Task: estimate the BEEF-vdW result for N2TiY2 (I4/mmm) (compare: mixture).
Answer: formation energy calculated with the BEEF-vdW functional -1.329 eV atom⁻¹, formation energy uncertainty from the BEEF-vdW ensemble 0.211 eV atom⁻¹, ensemble uncertainty of the reaction energy for formation from the competing phases 10 meV per atom and share of ensemble functionals that energetically favor it over the mixture of competing phases 0.00 %

Q: What does BEEF-vdW give for BS3SeV (C2/m) (compare: mixture) (remark: relaxed again to a volume 10% larger than its try's)?
A: The formation energy calculated with the BEEF-vdW functional is -0.568 eV atom⁻¹, the formation energy uncertainty from the BEEF-vdW ensemble is 0.073 eV atom⁻¹, the ensemble uncertainty of the reaction energy for formation from the competing phases is 23 meV per atom and the share of ensemble functionals that energetically favor it over the mixture of competing phases is 19 %.

Q: What does BEEF-vdW give for BSc2 (P63/mmc) (compare: mixture)?
A: The formation energy calculated with the BEEF-vdW functional is -0.403 eV atom⁻¹, the formation energy uncertainty from the BEEF-vdW ensemble is 0.045 eV atom⁻¹, the ensemble uncertainty of the reaction energy for formation from the competing phases is 6 meV per atom and the share of ensemble functionals that energetically favor it over the mixture of competing phases is 0.00 %.

Q: What does BEEF-vdW give for CoFeGe2 (P6/mmm) (compare: mixture)?
A: The formation energy calculated with the BEEF-vdW functional is -0.088 eV atom⁻¹, the formation energy uncertainty from the BEEF-vdW ensemble is 0.095 eV atom⁻¹, the ensemble uncertainty of the reaction energy for formation from the competing phases is 56 meV per atom and the share of ensemble functionals that energetically favor it over the mixture of competing phases is 49 %.

Q: What does BEEF-vdW give for AlCuMgTe3 (C2221) (compare: mixture)?
A: The formation energy calculated with the BEEF-vdW functional is -0.507 eV atom⁻¹, the formation energy uncertainty from the BEEF-vdW ensemble is 0.113 eV atom⁻¹, the ensemble uncertainty of the reaction energy for formation from the competing phases is 3 meV per atom and the share of ensemble functionals that energetically favor it over the mixture of competing phases is 0.00 %.

Task: estimate the BEEF-vdW result for MgNi5Sc (R3m) (compare: mixture).
Answer: formation energy calculated with the BEEF-vdW functional -0.345 eV atom⁻¹, formation energy uncertainty from the BEEF-vdW ensemble 0.074 eV atom⁻¹, ensemble uncertainty of the reaction energy for formation from the competing phases 10 meV per atom and share of ensemble functionals that energetically favor it over the mixture of competing phases 15 %

Q: What does BEEF-vdW give for AgHf2Se4 (P2/m) (compare: mixture)?
A: The formation energy calculated with the BEEF-vdW functional is -1.009 eV atom⁻¹, the formation energy uncertainty from the BEEF-vdW ensemble is 0.113 eV atom⁻¹, the ensemble uncertainty of the reaction energy for formation from the competing phases is 34 meV per atom and the share of ensemble functionals that energetically favor it over the mixture of competing phases is 0.00 %.

Task: estimate the BEEF-vdW result for N2Nb3 (R-3c) (compare: mixture).
Answer: formation energy calculated with the BEEF-vdW functional -0.920 eV atom⁻¹, formation energy uncertainty from the BEEF-vdW ensemble 0.168 eV atom⁻¹, ensemble uncertainty of the reaction energy for formation from the competing phases 18 meV per atom and share of ensemble functionals that energetically favor it over the mixture of competing phases 7 %

Q: What does BEEF-vdW give for Al3Be6Ca2MgP9 (P63) (compare: mixture)?
A: The formation energy calculated with the BEEF-vdW functional is -0.589 eV atom⁻¹, the formation energy uncertainty from the BEEF-vdW ensemble is 0.166 eV atom⁻¹, the ensemble uncertainty of the reaction energy for formation from the competing phases is 6 meV per atom and the share of ensemble functionals that energetically favor it over the mixture of competing phases is 0.00 %.